{"compound": "AgCd3", "space_group": "I4/mmm", "method": "r2SCAN", "magnetic moment per atom [μ_B/atom]": 0.00}